| Compound | Space group | Method | Result |
|---|---|---|---|
| Ca4LaN3 | #166 | vdW-DF-cx | density 3.18 g/cm³; energy above competing phases 14 meV/atom; states at Fermi level 0.24 per eV per atom |
| ZnTe2 | #205 | r2SCAN | formation energy -0.2 eV/atom |
| β-CrPO4 | - | r2SCAN+U | density 3.93 g/cm³; energy above competing phases -36 meV/atom |
| Cu2SiO4 | #141 | r2SCAN+U | volume 10 Å³/atom |